Computed values

Q: What does transition-state theory with Eckart tunneling on r²SCAN-D4//ωB97X-D3(BJ) give for the gas-phase formation of BCl₂OCH₂CH₃ and HCl from BCl₃ and CH₃CH₂OH by protonolysis (remark: the same calculation in ωB97M-V missed its lab check on rates)?
A: The log10 k at 100 °C (high-pressure limit, k in cm³ molecule⁻¹ s⁻¹) is -15.2, the log10 k at 200 °C (high-pressure limit, k in cm³ molecule⁻¹ s⁻¹) is -15.0, the log10 k at 300 °C (high-pressure limit, k in cm³ molecule⁻¹ s⁻¹) is -14.9 and the log10 k at 400 °C (high-pressure limit, k in cm³ molecule⁻¹ s⁻¹) is -14.8.

Task: estimate the RPBE on r²SCAN geometries result for Pt_Ru in a-Ru₈₀P₂₀ (mean value over the sites sampled) (remark: not checked against measurements; a learned potential made the glass; sites were chosen for an easy hop of the host's atom).
Answer: vacancy binding energy, Eb, with a neighbouring Ru vacancy (positive if attractive) 0.24 eV and vacancy exchange barrier with a neighboring Ru vacancy 0.93 eV

Task: estimate the RPBE ΔSCF on r²SCAN+rVV10 geometries result for a C atom (bonded to 3 H and N; one of 2 alike) of intact adsorbed SiH3(NMe2) on clean Al(111) (θ = 0.91 nm⁻²) (remark: not checked against measurements; the hole is probably overscreened in this small cell).
Answer: core-level C 1s binding-energy shift (relative to C bonded to 3 H and N in gaseous SiH3(NMe2), after adding the adsorbate-free surface's work function) -1.07 eV

Q: What does harmonic transition-state theory on RPBE//rev-vdW-DF2 give for CH₃CH₂OH* → CH₂CH₂OH* + H* on Rh(111) already carrying 3.0 × 10¹⁴ CH₂CHCH₂/cm² (surface cell area 1.01 nm²) (remark: any barrier to entering the layer is left out)?
A: The log₁₀ of the reaction probability per gas-surface collision at 300 °C, without blocking by the layer is -19.1.

Q: What does PBEsol on r²SCAN geometries give for Si on Zr's site in ZrC [Fm-3m] (rich limits set by the pure elements or spontaneous vacancies, ignoring other compounds) (remark: not checked against measurements)?
A: The Si impurity formation energy in the Zr-rich limit, referenced to bulk Si is 4.55 eV and the Si impurity formation energy in the C-rich limit, referenced to bulk Si is 3.59 eV.

Task: estimate the LAK with a full core hole on r²SCAN geometries result for an O atom (neighbours Ga at 1.97 Å (which has 5 O), Zn at 2.06 Å (5 O), In at 2.17 Å (6 O), In at 2.20 Å (5 O)) in amorphous InGaZnO_x (In/Ga/Zn molar ratio 4/2/3) (defect-free, melt-quenched sample 6, broadened by 1 eV, energy scale aligned to the experimental peak of ZnO) (remark: not checked against measurements; a learned potential made the glass).
Answer: O K-edge XANES peak height (absolute cross section, peak 1 of 3) 1.05 Mb, O K-edge XAS peak cross-section (peak 2 of 3) 0.72 Mb and O K-edge XANES intensity at the top of peak 3 of 3 (as a cross section) 0.75 Mb

Q: What does ωB97M-V//r²SCAN+rVV10 give for the reaction SiH4(g) + NH2* → NH(SiH3)* + H2(g) (exchange with a surface group; the molecule's Si atom gives one of its own H atoms to the leaving group, and takes the surface's) at a surface Ga atom on otherwise clean GaN(10-10) (a neighbouring N bears H, 1.32 nm² cell) (remark: not checked against measurements; other bonds change too; the reference surface relaxed to a lower form; the surface rearranged as it relaxed)?
A: The reaction energy ΔE, separated reactants → separated products is -1.53 eV, the reaction energy ΔE, separated reactants → adsorbed products (before desorption) is -1.65 eV and the desorption energy of the gas-phase product is 0.12 eV.

Q: What does r2SCAN give for boron arsenide [F4̄3m, cubic] (uniaxial tension along [100] superimposed on a constant hydrostatic tensile stress of 2 GPa, other stress components relaxed, stress and strain relative to the hydrostatic state)?
A: The B-As bond length (most elongated bond of this type) under a tensile strain of 0% is 2.083 Å, the B-As bond length (most elongated bond of this type) under a tensile strain of 1% is 2.087 Å, the B-As bond length (most elongated bond of this type) under a tensile strain of 2.5% is 2.095 Å, the B-As bond length (most elongated bond of this type) under a tensile strain of 5% is 2.109 Å, the B-As bond length (most elongated bond of this type) under a tensile strain of 7.5% is 2.123 Å and the B-As bond length (most elongated bond of this type) under a tensile strain of 10% is 2.140 Å.